crystal; symmetry; system; method; remark; result
CoCu5; Pm, no. 6; -; PBEsol; -; "density of states within about 0.4 eV of the Fermi level 0.653 states/eV per atom; spin polarisation near the Fermi level -44.45 %; shear modulus (Hill average) 63.04 GPa; Young's modulus (Hill average) 169.0 GPa; largest spin moment on one atom 1.425 μB; Poisson's ratio (Hill average) 0.340"
Zr2BTe; P63/mmc; neutral B vacancy, 32-atom cell, from the pure elements; MS-PBEl; doubtful: it includes the strain energy of another functional's geometry; formation energy 1.79 eV
(001)-oriented Pd2Zn3Al2 surface; C2/m, no. 12; t_film = 12.6 Å; r2SCAN; -; "mean distance to the nearest neighbour 2.611 Å; distance between the film's outermost nuclei 11.48 Å; shortest distance between two atoms 2.551 Å"
K5AuP2; P63/mmc; -; B3LYP; -; "calculated widest gap near the Fermi level 1.577 eV; calculated gap between filled and empty levels 1.577 eV"
MoCo2Ni; Fmmm, no. 69; -; HSE06; -; calculated band gap 0.00 eV
Au6Zn8Ga; R-3; (0001) surface, 10.7 Å film; r2SCAN+SOC; -; surface energy 1.08 J/m²
(101)-oriented U2BiN2 surface; I4/mmm, no. 139; t_film = 11.0 Å; r2SCAN; -; calculated band gap 0.00 eV
CsHSe; -; (100) film, around 10 Å in thickness, indices relative to the ordered structure's axes; optB86b-vdW; -; ionization energy 4.17 eV
PbGe2Br6; C2/m, no. 12; sheet, 1-layer slab; HISS; -; ionization energy 7.53 eV
Fe3Se4; R-3, no. 148; S at the Se position (SSe) (4-fold site), 1 of 16 replaced; HSE06; -; "net spin moment of the cell 28 μB; largest spin moment on one atom 2.777 μB"
Ta2ZnBrCl5; Cm, no. 8; -; rev-vdW-DF2; -; energy of mixing from Ta2ZnBr6 and Ta2ZnCl6 in the C2/m structure 3.349 meV/atom
Pt2PdSi4; R-3m, no. 166; Au at the Pt position (AuPt), 1 of 8 replaced; HSE06; doubtful: it includes the strain energy of another functional's geometry; substitution energy 2.16 eV
In3GaAs4; Amm2; -; PBEsol; -; "lattice constant a 4.235 Å; lattice constant b 10.46 Å; lattice constant c 10.22 Å; density 5.240 g/cm³; mean distance to the nearest neighbour 2.551 Å; mean distance from As to its 4 nearest neighbours 2.598 Å"
ScCuO2; -; (11-20) film, t ≈ 10 Å, outermost Sc atoms replaced with Y; r2SCAN; -; ionization energy 3.34 eV
SiC2N4; Pn-3m; Ge substituting for N, 1 in 16; r2SCAN; doubtful; largest spin moment on one atom 0.105 μB
BaAu3Si; I4mm; (100) surface, 9.3 Å film; HSE06; -; calculated band gap 0.00 eV